Simulation summary

[r²SCAN+rVV10] Mg3Gd in Fm-3m, No. 225: bulk modulus B0 = 42 GPa
[DFT-r2SCAN] Mo3Tl3SbSe3 in P63/m, No. 176: average volume per atom = 26.8 Å^3/atom